When Cd$_{2}$ZnTeO$_{6}$ (space group R3) is calculated with r2SCAN, the electron DOS mass is 0.23 m₀, the m*$_{e}$ along the lightest axis is 0.23 m₀, the largest principal value of the conduction-band effective mass tensor is 0.24 m₀, the vertical energy gap from the conduction band edge to the next band up is 4.24 eV, the hole DOS mass is 7.54 m₀ and the lowest hole effective mass in any crystal direction is 3.97 m₀. When Sn2SI2 (space group C2/m) is calculated with r²SCAN+rVV10, the net magnetic moment μ is 0.0 μB per atom. When YBi(AsO4)2 (space group I-4m2) is calculated with HSE06, the calculated direct band gap is 4.81 eV, the D$_{calc}$ is 5.83 g cm⁻³ and the decomposition energy (negative if stable) is 12 meV/atom. When ZnAl$_{2}$Se$_{4}$ (space group Fd-3m) is calculated with r²SCAN+rVV10, the average electron effective mass is 0.43 m₀.